First-principles data

rev-vdW-DF2 run on CH3CH on the (211) surface of rhodium (remark: this method missed its lab check) finished: formation energy relative to CH4(g) and H2(g) = 0.95 eV
optB88-vdW//rev-vdW-DF2 run on CH3C(CH3)OH on the (0001) surface of ruthenium (remark: the same calculation in rev-vdW-DF2 missed its lab check) finished: ΔEf (vs. CH4(g), H2O(g), H2(g)) = 1.68 eV
DD-PBE0 run on Cl_O in a-InGaZnO4 (cooling rate 3 K/ps), parent site O, CN = 3: Ga 1.84 Å, In 2.06 Å, In 2.12 Å, Fermi level: CBM, references: ½Cl2, ½O2 (remark: a learned potential made the glass; not checked against measurements; one site in one model; the ion has left its site, so it's more like an interstitial near a neutral vacancy; includes a lasting rearrangement of the glass) finished: energy of formation for charge state -1 = 3.34 eV
optB88-vdW//rev-vdW-DF2 run on CCHCHCC adsorbed on Mo(321) (remark: the same calculation in rev-vdW-DF2 missed its lab check) finished: formation energy relative to CH4(g) and H2(g) = 3.97 eV
RPBE//rev-vdW-DF2 run on Mo(CH3C(CH2)(CH3)N) adsorbed on Mo/N-terminated β-Mo2N(001) (remark: the same calculation in rev-vdW-DF2 missed its lab check) finished: E_form using solid Mo and CH4, NH3 and H2 gases as references = 5.52 eV